{"formula": "NaEu3N", "sg": "P63/mmc", "xc": "r2SCAN meta-GGA", "volume [Å³ per atom]": 33.4}
{"formula": "magnesium iodide (MgI2)", "sg": "R-3m", "experiment": "MgI2 (P-3m1): formation enthalpy = -86 kcal/mol (298 K)", "xc": "r2SCAN+rVV10", "formation energy [eV per atom]": -1.22}
{"formula": "SrPt", "sg": "Cmcm", "xc": "DFT (PBE)", "net magnetic moment [μB per atom]": 0.00}
{"formula": "GdFeO3-type lanthanum titanium trioxide", "xc": "r2SCAN+U", "density [g/cm³]": 6.18, "energy above competing phases [meV/atom]": -72}